[RPBE//rev-vdW-DF2] elementary step SiC* -> C* + Si* on the Ru(10-15) surface (remark: not checked against measurements): reaction energy relative to isolated adsorbed species, without coadsorbate interactions = -0.97 eV
[optB88-vdW//rev-vdW-DF2] the reaction Co(tmeda)Cl* + AlH(CH3)2Cl* → Co(tmeda)(CH3)Cl* + AlH(CH3)Cl* on Al/Co-terminated CoAl(110), tmeda: tetramethylethylenediamine (remark: this method puts whole depositions too far uphill): reaction energy relative to isolated adsorbed species, without coadsorbate interactions = 0.17 eV
[rev-vdW-DF2//r2SCAN+rVV10] clean W(110) surface, reaction [C5H7O2]* + Mo(MeCp)(CO)2(NO) → [C5H7O2]Mo(MeCp)(CO)(NO)* + CO (Mo(MeCp)(CO)2(NO) = dicarbonyl(methylcyclopentadienyl)(nitrosyl)molybdenum) at a full inhibitor layer of acetylacetone (enol) (bound by Hacac → C5H7O2* + ½ H2; 2.7 per nm²), 1.48 nm² surface unit cell (remark: not checked against measurements; the separated products may be too high): reaction energy to the fully separated products, referenced to the separated reactants = 2.07 eV
[RPBE//rev-vdW-DF2] the reaction Ru(Me-amd)* → Ru(CH3NC(CH3)NCH2)* + H* on Ru/Si-terminated CsCl-type RuSi(110), Me-amd: N,N'-dimethylacetamidinate (remark: this method puts whole depositions too far uphill): reaction energy relative to isolated adsorbed species, without coadsorbate interactions = 0.48 eV
[RPBE//rev-vdW-DF2] the reaction CHCCHCHC* → CCHCHC* + CH* on Rh(111) (remark: not checked against measurements): reaction energy relative to isolated adsorbed species, without coadsorbate interactions = -0.22 eV
[HSE06-D3(BJ)//r2SCAN+rVV10] silicon (100)-(2×1) with a single hydrogen on each dimer atom, etch step (*Ge)2(*GeH)SiH + H(g) → (*Ge)(*GeH)SiH2 + *Ge• (H• breaking the Si-Ge back bond, from the Si side; Ge in place of three of the site's Si neighbours), surface unit cell of 1.18 nm² (remark: not checked against measurements): reaction energy from the separated reactants to the product = -1.07 eV
[r2SCAN+rVV10//rev-vdW-DF2] AlH(CH3)2F* → AlH(CH3)F* + CH3* on Al-terminated Al3Ti(110) (remark: this method puts whole depositions too far uphill): reaction energy relative to isolated adsorbed species, without coadsorbate interactions = -0.08 eV
[RPBE//rev-vdW-DF2] hfac* + N2H4* → Hhfac* + NH2NH* on Ir(111), Hhfac: hexafluoroacetylacetone (enol), hfac: hexafluoroacetylacetonate (remark: not checked against measurements): reaction energy relative to isolated adsorbed species, without coadsorbate interactions = -0.32 eV
[rev-vdW-DF2] elementary step COH* → OH* + C* on NbSi2(10-12) with Si termination (remark: not checked against measurements): reaction energy relative to isolated adsorbed species, without coadsorbate interactions = -1.31 eV
[rev-vdW-DF2] I abstraction from adsorbed SiIOC(CH3)(CHC(CH3)(O)), giving SiOC(CH3)(CHC(CH3)(O))* + I*, on Ni/Si-terminated NiSi(111) (remark: not checked against measurements; the surface itself rearranges): reaction energy relative to isolated adsorbed species, without coadsorbate interactions = -0.38 eV
[RPBE//r2SCAN+rVV10] H-covered Ge(001)-2×1, with one Sn atom as the first atom's partner in its dimer, reaction H* + H* → H2(g) (recombinative desorption) at neighbouring atoms of two dimers in one row (Ge-H and Ge-H), 2.56 nm² cell (remark: not checked against measurements): reaction energy ΔEr to the isolated products = 1.01 eV, reaction energy, final state = products on the surface before desorption = 1.04 eV, E_des of the gaseous product = -0.03 eV
[optB88-vdW//r2SCAN+rVV10] amorphous Si3N4 surface with 4.3 NH2 nm⁻² and 4.3 NH nm⁻², reaction N-H* + Ru(EtCp)(dmpd) → N-Ru(EtCp)* + Hdmpd (Ru(EtCp)(dmpd) = (2,4-dimethylpentadienyl)(ethylcyclopentadienyl)ruthenium) at a full inhibitor layer of acetic acid (bound by AcOH + NH2* → C2H3O2* + NH3; 4.3 per nm²), 1.16 nm² surface unit cell (remark: not checked against measurements; its edge-sharing tetrahedra may be unusually reactive; one patch of a glass that a learned potential made; the slab has a lower form): reaction energy with the products still adsorbed, referenced to the separated reactants = 0.13 eV, reaction energy to the fully separated products, referenced to the separated reactants = 1.26 eV